Simulation summary

Crystal; Symmetry; Theory; Average volume per atom [Å3/atom]
In4TeSeS2; P3m1; DFT-LDA; 27.8